DFT results

an extra Rh atom in densified amorphous SiO2, charge 0, mean over cells' lowest sites by DFT (r2SCAN) (remark: this method missed its lab check; the glass is a bond-switching model) => nearest-neighbor distance of Rh 1.97 Å